DFT results

substitutional Sb on the Si site 4.5 Å below the Mo/Si-terminated (110) surface of tetragonal MoSi2 was studied in BEEF-vdW on rescaled rev-vdW-DF2 geometries (remark: the same calculation in rev-vdW-DF2 missed its lab check on pure metals), where its ΔE for host + SbH3(g) → host with Sb in place of one Si + 3/2 H2(g) + Si(s) equals 0.86 eV.